Compound, System, Theory, Remark, Result
"heavily tellurium-doped AlN (P63mc, 2.78% of the nitrogen replaced, 1.3×10²¹ dopant atoms/cm³)", "periodic neutral doping, host r2SCAN lattice, single mirror plane at the site, without spin-orbit coupling", HSE06 on r2SCAN geometries, not checked against measurements; the valence band edge is ill-defined, theoretical mean energy of the third-lowest majority-spin impurity band in the gap (above the valence band edge) 3.98 eV; theoretical bottom of the third-lowest majority-spin impurity band in the gap (above the valence band edge) 3.82 eV; theoretical top of the third-lowest majority-spin impurity band in the gap (above the valence band edge) 4.03 eV; filling of the third-lowest majority-spin impurity band in the gap 100 %; share on Te of the third-lowest majority-spin impurity band in the gap 1.0 %; share on Te's neighbors of the third-lowest majority-spin impurity band in the gap 24 %
4H polytype of SiC (P6₃mc) with vanadium substituted for 6.25% of its silicon atoms (3.0×10²¹ dopants per cm³), "periodic array of neutral dopants, site beside 4 C (quasi-cubic), at the undoped r2SCAN lattice, no spin-orbit coupling", LAK on r2SCAN geometries, not checked against measurements, theoretical mean energy of the third-lowest majority-spin impurity band in the gap (above the valence band edge) 2.97 eV; theoretical bottom of the third-lowest majority-spin impurity band in the gap (above the valence band edge) 2.74 eV; theoretical top of the third-lowest majority-spin impurity band in the gap (above the valence band edge) 3.10 eV; filling of the third-lowest majority-spin impurity band in the gap 0.0 %; share on V of the third-lowest majority-spin impurity band in the gap 65 %; share on V's neighbors of the third-lowest majority-spin impurity band in the gap 10 %